Simulation summary

1. Al3CuHf2 [#166], (01-15) face: r²SCAN+rVV10 electron work function 4.10 eV
2. TlHfSe2 [P-3m1], (10-13) surface: r²SCAN+rVV10 electron work function 3.66 eV
3. Nb2Ti3C4 [#12], (201) face: r2SCAN electron work function 3.59 eV
4. AlOs5Ti4 [#123], (215) face: r2SCAN electron work function 4.06 eV
5. Sm [Fm-3m], (331) surface: r2SCAN electron work function 3.00 eV; vs experimental value: Sm (rhombohedral, R-3m): work function = 2.7 eV
6. theta-dinickel silicide [#194], (0001) face, treated as non-magnetic: r2SCAN electron work function 4.45 eV; vs experimental value: Ni2Si (Pnma): work function = 4.94 eV
7. In2CuSm [#139], (112) face: r2SCAN electron work function 3.96 eV
8. Ni5YB2 [#71], (100) face, treated as non-magnetic: r2SCAN electron work function 4.12 eV
9. Y4P3 [R-3m], (0001) surface: r2SCAN electron work function 3.98 eV
10. PbCd3Ho [#65], (131) face: r2SCAN electron work function 3.86 eV
11. ScBa3Te5 [#193], (21-30) face: r²SCAN+rVV10 electron work function 2.85 eV
12. CdRh2Th2 [#127], (201) face: r²SCAN+rVV10 electron work function 3.31 eV
13. MnU [#227], (221) face: PBEsol electron work function 3.67 eV
14. AgLaSb2 [#129], (103) face: r2SCAN electron work function 3.99 eV
15. Magnéli phase tetravanadium heptoxide, (001) face: r2SCAN electron work function 4.32 eV
16. Al2TbGe2 [#164], (10-11) face: r²SCAN+rVV10 electron work function 3.53 eV
17. Co2Ce2Ge2C [#12], (001) face: r2SCAN electron work function 2.67 eV
18. Y6CN2 [#12], (40-1) face: r2SCAN electron work function 3.06 eV
19. hexagonal FeGe [P6/mmm], (0001) surface: r2SCAN electron work function 5.05 eV
20. Mo2Sm2C3 [#12], (101) face: r2SCAN electron work function 3.30 eV
21. GdPdSi3 [P2/m], (111) surface: r²SCAN+rVV10 electron work function 4.19 eV
22. AlCo2Fe2 [#166], (01-15) face: r2SCAN electron work function 4.75 eV
23. InCu2Tb [#225], (110) face: r²SCAN+rVV10 electron work function 3.65 eV
24. B2 cobalt aluminide, (211) face: r²SCAN+rVV10 electron work function 4.63 eV